{"formula": "Sc5RuAu4", "sg": "P4/mmm", "case": "Lu substituting for Sc (site 1 of 3), 10% Lu", "xc": "HSE", "electronic density of states near the Fermi level (within about 0.4 eV) [states/eV per atom]": 0.475}